Calculated properties

LaTaON2 (lanthanum tantalum oxynitride) (Pmc21, orthorhombic)
functional: r2SCAN meta-GGA
G-modulus: 100 GPa
Young's modulus (Y): 253 GPa
Poisson's ratio: 0.26
calculated density: 9.06 g/cc
hydrostatic bulk modulus: 169 GPa
universal elastic anisotropy (AU): 0.52

V6Rh5Ir (C2/m, monoclinic)
functional: r2SCAN meta-GGA
G-modulus: 110 GPa
Young's modulus (Y): 285 GPa
Poisson's ratio: 0.30
calculated density: 10.3 g/cc
hydrostatic bulk modulus: 238 GPa
universal elastic anisotropy (AU): 0.52

Y2Re3Si5 (P4/mnc, tetragonal)
functional: r2SCAN meta-GGA
G-modulus: 96.1 GPa
Young's modulus (Y): 243 GPa
Poisson's ratio: 0.27
calculated density: 8.80 g/cc
hydrostatic bulk modulus: 172 GPa
universal elastic anisotropy (AU): 0.14

Ag3SF2 (Immm, orthorhombic)
functional: r2SCAN meta-GGA
G-modulus: 8.7 GPa
Young's modulus (Y): 25.2 GPa
Poisson's ratio: 0.45
calculated density: 6.85 g/cc
hydrostatic bulk modulus: 75.7 GPa
universal elastic anisotropy (AU): 2.6